Computed values

## HPbSeBr (C2/m), Te at the Br position, 1 out of 6
rVV10 results
net spin moment of the cell: 0.914 μB
largest spin moment on one atom: 0.312 μB

## FeNiNa2F7 weberite, In at the Ni position, 1 out of 4
r²SCAN results
remark: not the ground state
net spin moment of the cell: 25 μB
largest spin moment on one atom: 4.049 μB

## thortveitite-type In2Si2O7, Pd at the In position, 1 out of 6
r²SCAN results
net spin moment of the cell: 1 μB
largest spin moment on one atom: 0.648 μB

## CrInS3, Sb at the S position (next to 1 Cr and 2 In) in a sheet, 1 out of 12
MS0 results
remark: doubtful: the moment doesn't fit the electron count, so bands are partly filled on this k-mesh
net spin moment of the cell: 12.33 μB
largest spin moment on one atom: 3.098 μB

## MnRa2F6 (P-3m1), neutral vacancy on the Ra sublattice, 27-atom host supercell
r²SCAN results
net spin moment of the cell: 13 μB

## rock salt PbSe (Fm-3m), Zr at the Pb position, 1 out of 16
MS-PBEl results
remark: doubtful: the moment doesn't fit the electron count, so bands are partly filled on this k-mesh
net spin moment of the cell: 0.997 μB
largest spin moment on one atom: 0.133 μB

## chalcopyrite GaCuSe2 (I-42d), Mo at the Ga position, doped with 12.5% molybdenum
r²SCAN results
net spin moment of the cell: 1 μB
largest spin moment on one atom: 0.833 μB

## InNaCs2H6 (Fm-3m), neutral vacancy on the In sublattice, 40-atom host supercell
PBEsol results
remark: doubtful: the moment doesn't fit the electron count, so bands are partly filled on this k-mesh
net spin moment of the cell: 0.676 μB
largest spin moment on one atom: 0.108 μB

## Cu4ZrYSi4 (P4/mmm), Fe at the Cu position, doped with 12.5% iron
r²SCAN results
remark: doubtful
net spin moment of the cell: 1.895 μB

## NbLaBa2O6 (C2/m), Rb at the Ba position, 1 out of 6
WC results
net spin moment of the cell: 1 μB
largest spin moment on one atom: 0.140 μB

## Ti2HfO6 (P1), neutral vacancy on the O sublattice (site 3 of 6), 36-atom host supercell
r²SCAN results
remark: doubtful: two programs disagree under PBEsol
net spin moment of the cell: 2 μB

## AlIrF6 (R-3), neutral vacancy on the Ir sublattice, 32-atom host supercell
LDA results
net spin moment of the cell: 3 μB
largest spin moment on one atom: 0.611 μB

## Li4NaNBr2 (R-3m), neutral vacancy on the Na sublattice, 32-atom host supercell
SCAN results
remark: doubtful: the moment doesn't fit the electron count, so bands are partly filled on this k-mesh
net spin moment of the cell: 0.778 μB
largest spin moment on one atom: 0.158 μB

## TiSr3O5 (I4/mcm), Na at the Sr position (10-fold site), 1 out of 12
BLYP results
net spin moment of the cell: 1.003 μB
largest spin moment on one atom: 0.189 μB

## clinopyroxene MgGeO3 (C2/c), Mo substituting for Mg (site 2 of 2), 25% Mo
revTPSS results
remark: doubtful: the moment doesn't fit the electron count, so bands are partly filled on this k-mesh
net spin moment of the cell: 2.821 μB
largest spin moment on one atom: 2.454 μB

## LiK2Sb (Cmcm), neutral vacancy on the K sublattice, 32-atom host supercell
r²SCAN results
remark: doubtful: the moment doesn't fit the electron count, so bands are partly filled on this k-mesh
net spin moment of the cell: 0.756 μB
largest spin moment on one atom: 0.143 μB

## H3OBr, neutral vacancy on the Br sublattice in a sheet, 35-atom host supercell
PBEsol results
net spin moment of the cell: 1 μB
largest spin moment on one atom: 0.034 μB

## Cu2MgP2O8 (C2), neutral vacancy on the O sublattice (site 2 of 4), 52-atom host supercell
r²SCAN results
remark: doubtful: two programs disagree under PBEsol
net spin moment of the cell: 8 μB

## PbC4O4 (I41/amd), neutral native O interstitial, 36-atom host supercell
r²SCAN results
net spin moment of the cell: 2 μB
largest spin moment on one atom: 1.558 μB

## Zn4MnZr (F-43m), neutral vacancy on the Mn sublattice, 24-atom host supercell
HSE12 results
remark: doubtful
net spin moment of the cell: 4.072 μB

## SnCdSCl2 (Cmcm), O at the Cl position, 1 out of 12
rVV10 results
net spin moment of the cell: 1 μB
largest spin moment on one atom: 0.154 μB

## WMnCu6Se8 (P-4m2), Bi at the Se position (next to 3 Cu and 1 Mn), 1 out of 16
r2SCAN+rVV10 results
net spin moment of the cell: 5 μB
largest spin moment on one atom: 3.604 μB

## ZrTiGe2O8 (P2), neutral Ge vacancy (site 2 of 2), 24-atom cell
TASK results
net spin moment of the cell: 4 μB
largest spin moment on one atom: 0.529 μB

## Sc2Ba2O5 (C2/c), N at the O position (site 2 of 4), 1 out of 20
PBEsol results
net spin moment of the cell: 1 μB
largest spin moment on one atom: 0.638 μB